Computed values

compound & symmetry & theory & remark & highest-frequency Γ mode without LO–TO splitting [cm⁻¹] \\
\hline
Ge2 Nb1 Si4 W2 & #107 & DFT-PBEsol & without LO-TO splitting & 420 \\
Ca3Ag7Zn2 & R-3m & MACE-MPA-0 (machine-learned potential) & without LO-TO splitting & 170 \\
AlZrTaO6 & P42nm & DFT-PBEsol & without LO-TO splitting & 827 \\
Fe2 Ni6 Pd1 & #12 & MACE-MPA-0 (machine-learned potential) & without LO-TO splitting & 242 \\
Ga1 Pt4 Zn3 & #139 & PET-OMat-S (machine-learned potential) & without LO-TO splitting & 213 \\
In2 N3 Sc1 & #164 & MACE-MPA-0 (machine-learned potential) & without LO-TO splitting & 535 \\
NaLiZnTe2 & P3m1 & DFT-PBEsol & without LO-TO splitting & 346 \\
Cr1 N1 Ta1 & #157 & SevenNet-0 (machine-learned potential) & without LO-TO splitting & 616 \\
RuRh2Pt & I-4m2 & PET-OMAD-S (machine-learned potential) & without LO-TO splitting & 215 \\
RhPt2Zn & I4/mmm & DFT-PBEsol & without LO-TO splitting & 217 \\
CsNa2F3 & Immm & SevenNet-l3i5 (machine-learned potential) & without LO-TO splitting & 273 \\
Ta8Co & I4/mmm & EAM (force field) & without LO-TO splitting & 165 \\
Cu7 Nb6 & #166 & PET-MAD-S 1.6 (machine-learned potential) & without LO-TO splitting & 302 \\
Ba1 Ca1 Cu2 Si2 & #164 & SevenNet-l3i5 (machine-learned potential) & without LO-TO splitting & 274 \\
Cu2 S3 Se1 Si1 Zn1 & #8 & PET-MAD-S 1.6 (machine-learned potential) & without LO-TO splitting & 465 \\
Mn3 Si1 & #59 & PET-OMat-S (machine-learned potential) & without LO-TO splitting & 364 \\
As2 In6 N3 P1 & #157 & SevenNet-l3i5 (machine-learned potential) & without LO-TO splitting & 417 \\
In1 Zn1 Zr4 & #12 & MACE-MPA-0 (machine-learned potential) & without LO-TO splitting & 164 \\
Ge3 Ta4 V1 & #140 & PET-OMAD-S (machine-learned potential) & without LO-TO splitting & 334 \\
Hg3 S2 Se1 & #156 & DFT-PBEsol & without LO-TO splitting & 271 \\
Cu6 La2 Sr1 & #191 & DFT-PBEsol & without LO-TO splitting & 204 \\
Fe7 Mn1 & #139 & DFT (r2SCAN) & doubtful; without LO-TO splitting & 293 \\
Ni1 Pd1 Sn1 Ti1 & #216 & DFT-PBEsol & without LO-TO splitting & 194 \\
Sc5AsSe5 & C2/m & DFT-PBEsol & without LO-TO splitting & 269 \\
Ag5Cu & P4/mmm & EAM (force field) & without LO-TO splitting & 192 \\
Cu6 Ni1 Pt5 & #71 & EAM (force field) & without LO-TO splitting & 251 \\
Co1 Fe4 Zr5 & #123 & DFT-PBEsol & without LO-TO splitting & 262 \\
Cu2 Ni1 Ru1 & #160 & SevenNet-0 (machine-learned potential) & without LO-TO splitting & 237 \\
Pb4SnSTe4 & Cm & DFT-PBEsol & without LO-TO splitting & 181 \\
Ni1 Pt1 Si1 & #129 & MACE-MPA-0 (machine-learned potential) & without LO-TO splitting & 414 \\
As2 Ba1 Ca1 & #187 & PET-OMAD-S (machine-learned potential) & without LO-TO splitting & 217 \\
Cl2 I2 Mg1 Rb2 & #139 & SevenNet-l3i5+D3(BJ) (machine-learned potential) & without LO-TO splitting & 220 \\